DFT results

compound & symmetry & system & functional & remark & result \\
\hline
4H-SiC & P63mc & As on Si's site next to a vacancy of C, 4H polytype, charge +2, spin 1/2, on the hexagonal site of C and the hexagonal site of Si, about C3v symmetry, nucleus: C with 4 Si at 1.84 to 1.91 Å, 4.74 Å from the atom with the most spin, mean of 3 alike & DFT-HSE06 & - & isotropic ¹³C hyperfine coupling constant 9.87 MHz; ¹³C anisotropic hyperfine parameter b (A∥ = a + 2b) 3.27 MHz; atomic spin population (Voronoi partitioning) 0.032 electrons; s-orbital spin population in the atom's PAW sphere 0.002 electrons; l = 1 component of the spin population in the atom's PAW sphere 0.015 electrons \\
amorphous 2:1:1 indium-gallium-zinc oxide & - & O atom (bonded to 1 In, 2 Ga and 1 Zn; 2.65 Å from the defect) at interstitial H (charge -1; as H on metal; nearest metals Zn at 1.6 Å, In at 2.1 Å, Ga at 2.7 Å, Zn at 2.8 Å and In at 3.2 Å) & DFT-r2SCAN & not checked against measurements; a learned potential made the glass; usually not the lowest form at this charge; without the cell's charged background, about 0.2 eV higher per unit of positive charge; with the core hole its sign may differ & initial-state chemical shift of the O 1s binding energy from its mean in the defect-free film -0.12 eV; initial-state O 1s core-level binding energy shift relative to the same atom in the defect-free structure 0.01 eV \\
the aqueous cleavage of the Si-H bond of Si-H on the dimer of a nine-atom cage cut from Si(100) and capped with H (a cluster model of silicon) by OH⁻ & - & 3 further explicit waters, etchant at 1 mol/L, associative path & ωB97M-V/SMD//B3LYP-D4 & this method missed its lab check & gas-phase electronic term ΔE‡_gas of the Gibbs energy of activation at 25 °C -87.9 kJ mol⁻¹; continuum solvation contribution to the Gibbs energy of activation at 25 °C 96.3 kJ mol⁻¹; ΔZPVE term in ΔG‡ (25 °C) 5.8 kJ mol⁻¹; thermal enthalpy contribution to the Gibbs free energy of activation at 25 °C -2.5 kJ mol⁻¹; contribution of the entropy of activation to ΔG‡ at 25 °C (−TΔS‡) 60.4 kJ mol⁻¹ \\
HCOOH(ads) → HCOO(ads) + H(ads) on Rh(111) at a CH$_{3}$C precoverage of 4.0 nm⁻² & - & slab cell with a surface area of 1.01 nm² & harmonic transition-state theory on optB88-vdW//rev-vdW-DF2 & the same calculation in rev-vdW-DF2 missed its lab check on clean surfaces' barriers; any barrier to entering the layer is left out & log₁₀ of the reaction probability per gas-surface collision at 300 °C, without blocking by the layer 0.0 \\
gallium(III) antimonide & - & silicon-on-gallium substitution & DD-RSH-CAM + a hydrogenic model with r2SCAN's band mass & an unsure finite-size correction; spin-orbit coupling matters here, and is left out; not converged with the cell's size; this method missed its lab check & (+1/0) defect level above the top of the valence band 1.01 eV; (+1/0) defect level below the bottom of the conduction band 0.00 eV \\
ZrO$_{2}$ (Pca2₁) doped with Si at 6.25% of the cation sublattice & - & (111)-oriented film, ε = 0% (biaxial), one Zr$_{30}$Si$_{2}$O$_{64}$ special quasirandom structure, monodomain, x1 along the long cell axis, x3 along P referenced to fluorite & DFT (LDA) & not checked against measurements & piezoelectric coefficient e$_{33}$ -1.68 C/m²; piezoelectric coefficient e$_{31}$ -1.09 C/m²; piezoelectric coefficient e$_{32}$ -1.62 C/m²; piezoelectric coefficient e$_{15}$ -0.15 C/m²; piezoelectric coefficient e$_{24}$ 1.01 C/m² \\
α-cristobalite SiO$_{2}$(101) terminated by 4.9 non-geminal single silanol groups per nm² & - & reaction Hf-O-H* + Ti(OMe)4 → Hf-O-Ti(OMe)3* + MeOH (next cycle's ligand exchange; following O-H* + HfCl4 → O-HfCl3* + HCl and then O-HfCl3* + H2O → O-HfCl2(OH)* + HCl and then O-HfCl2(OH)* + H2O → O-HfCl(OH)2* + HCl and then O-HfCl(OH)2* + H2O → O-Hf(OH)3* + HCl; the grafted Hf is bonded to one O and one OH of the surface), in-plane supercell area 1.63 nm² & r2SCAN+rVV10 & - & net charge of the reacting H atom from Bader analysis of the transition state 0.63 e; net charge of the reacting Ti atom from Bader analysis of the transition state 2.27 e \\
gas-phase reaction [Zr(SMe)4]2 → 2 Zr(SMe)4 & - & - & ωB97M-V//PBE0-D3(BJ) & not checked against measurements & dissociation enthalpy ΔH at 298 K 197.1 kJ mol⁻¹; Gibbs free energy of reaction at 298 K and 1 bar 115 kJ mol⁻¹; Gibbs free energy of reaction at 500 K and 1 bar 66 kJ mol⁻¹; Gibbs free energy of reaction at 700 K and 1 bar 20 kJ mol⁻¹ \\
oxygen interstitial in low-density a-InGaZnO$_{4}$ with a density of 5.24 g cm⁻³ & - & site with a peroxide configuration at q = 0, O–Zn = 2.11 Å and O–In = 2.21 Å on one O, O–Ga = 1.90 Å and O–In = 2.25 Å on the other & DFT-HSE06 & a learned potential made the glass; not checked against measurements, and a related check on crystals missed; a single hole may be bound too weakly; one site in one model & effective Hubbard correlation energy U of the defect -0.40 eV \\
gas-phase dissociative ionization e⁻ + GaH3(NHMe2) → GaH2(NHMe2) + H⁺ + 2 e⁻ & - & - & CCSD(T)//ωB97X-D3(BJ) & not checked against measurements & thermochemical threshold E$_{th}$(0 K) 17.18 eV \\
the aqueous cleavage of the Al-N bond of Al(OH)2(H2O)-NHAl(OH)2(H2O) (a cluster model of AlN) by H2O2 (keeping its O-O bond) & - & 3 further explicit waters, etchant at 1 mol/L, a path on which the metal first binds the new group & LC-ωPBE-D3(BJ)/SMD//B3LYP-D4 & this method missed its lab check; the change with temperature is unreliable; the metal has fewer neighbors than in many solids, so may react far more easily than its film; the metal may hold too few waters; ωB97M-V's barriers on metals are below measured ones; forms with a further bridge, which can be much lower, were left out & log10 of the pseudo-first-order Eyring rate constant per bond in s⁻¹ at 80 °C and 1 mol/L etchant 1.7 \\
hexagonal boron nitride & - & potassium-on-boron substitution & r2SCAN+rVV10 with HSE06 band edges + a polaron self-interaction correction & the host's gap may be too narrow & (-1/-2) defect level above the top of the valence band 3.67 eV; (-1/-2) defect level below the bottom of the conduction band 1.84 eV \\